* MnCuAl intermetallic (I4mm, #107): r2SCAN largest atomic moment 3.65 μB, magnetisation 0.00 T, size of the spin polarisation at Fermi level 0.0 %, lead of parallel spins over the best other order -23 meV per magnetic atom
* NaBeP (sodium beryllium phosphide) (P4/nmm, #129): DD-RSH-CAM calculated band gap 2.52 eV
* Mg5Hg3 (P63/mcm): PBE calculated band gap 0.00 eV [measured: band gap = 0 eV (hP16 (Mn5Si3 type), a metal, no gap)]
* TcO$_3$ (technetium(VI) oxide) (P6/mmm, #191): r2SCAN energy of formation -1.40 eV per atom
* MoMnSn4 (I422): r2SCAN largest atomic moment 3.63 μB, magnetisation 0.33 T, size of the spin polarisation at Fermi level 36 %, lead of parallel spins over the best other order 9 meV per magnetic atom
* Pa$_2$Ru$_2$In intermetallic (P4/mbm, #127): r2SCAN net moment 0.00 μB per atom
* LiScZr$_2$Se$_6$ (lithium scandium zirconium selenide) (P$\bar{3}$1m, #162): r²SCAN with spin-orbit coupling valley splitting of the valence edge in r2SCAN 0.000 meV
* NaMoS2 (No. 2): r2SCAN net moment 0.00 μB per atom
* Sr2CdP2 (Cmc21): HSE06 calculated least direct gap 1.61 eV
* ErS$_2$ (erbium sulfide) (P2$_1$/c, #14): r2SCAN density 6.54 g/cm³, energy above competing phases 36 meV/atom
* Na3LaAl2P4 (Cm): r2SCAN density 2.83 g/cm³, energy above competing phases 61 meV/atom, cohesive energy 3.63 eV/atom
* Ti$_2$Re$_4$Fe$_7$ intermetallic (R$\bar{3}$m, #166): LDA calculated band gap 0.00 eV